{"formula": "clean TiN(100) surface", "case": "RuO4 adsorbed on a full inhibitor layer of butanoic acid (bound by nPrCOOH → C4H7O2* + ½ H2; 5.6 per nm²), less one molecule per cell,, lateral cell area: 1.78 nm²", "xc": "r²SCAN+rVV10", "shortest distance from the molecule's O to the surface's Ti [Å]": 1.77, "height of the precursor's Ru above the undisturbed layer's top heavy atom [Å]": -3.8, "net Bader charge of the adsorbed molecule [e]": -1.93}